- orthorhombic TiTa4W3 (space group Pmmm): PBEsol net spin moment 0.00 μB per atom
- BaCu2SnS4 (space group Ama2): r2SCAN+rVV10 shear modulus 27 GPa, Young's modulus 70 GPa
- tetragonal barium tungstate (001) surface: band alignment in G0W0 (on r2SCAN's bands) E_vac − E_CBM (G0W0, most stable face) 1.31 eV
- Sr8Pt8Te8SO47 (space group P1): r2SCANh calculated electronic band gap Eg with SOC included 3.36 eV, crystallographic density Dx 6.58 g/cc, formation energy ΔEcp relative to the most competing phases 67 meV atom⁻¹
- rhombohedral Sc3Rh4Zn (11-20) surface (space group R-3m): the study of adsorption in HSE06+D4 (starting from r2SCAN's structures) O adsorption energy (HSE06+D4) -1.77 eV
- rhombohedral CaHf4N5 (10-17) surface (space group R-3m): r²SCAN work function φ 2.27 eV
- orthorhombic perovskite lanthanum scandate, gap: HSE06: the Bethe-Salpeter equation (on r2SCAN's bands) lowest singlet exciton binding energy from the Bethe–Salpeter equation 0.511 eV, energy offset ΔE of the lowest optically bright exciton from the lowest singlet state 5 meV, splitting between the lowest singlet and the first non-dark singlet 5 meV, total oscillator strength of the lowest bright exciton 0.36 per nm³, f_osc (first bright exciton, optimal polarization) 1.1 per nm³, exciton singlet–triplet splitting 34.0 meV
- L12 Ni3Ge (space group Pm-3m): r²SCAN shear modulus 99 GPa, Young's modulus 256 GPa
- DyPd2Ga (space group Pnma): r²SCAN volume per atom 18.1 Å³ per atom
- monoclinic Pb2CdO2Br2 (space group C2/m): r2SCAN+rVV10 net spin moment 0.00 μB per atom
- Mg8InSb7F40 (space group P1): r²SCAN volume per atom 13.5 Å³ per atom
- triclinic Cu3ZnV4O14 (space group P1): r2SCAN+U bulk modulus 73 GPa
- orthorhombic TiV2C2 (space group Immm): r²SCAN crystallographic density Dx 5.22 g/cc, formation energy ΔEcp relative to the most competing phases 13 meV atom⁻¹, atomisation energy per atom 6.58 eV atom⁻¹, DOS at EF 0.36 per eV per atom
- orthorhombic BaW2O6 (space group Cmcm): HSEsol formation enthalpy -2.43 eV atom⁻¹
- beta-aluminium titanate (space group Cmcm), Be_Al: derived from HSE06, and from the study of a defect (r2SCAN, against HSE06's band edges, with one trapped carrier's self-interaction removed) ΔE between dopant acceptor level EA and nearest band edge 1.33 eV
- tetragonal Hf3Ge (001) surface (space group P4_2/n): r²SCAN work function φ 4.21 eV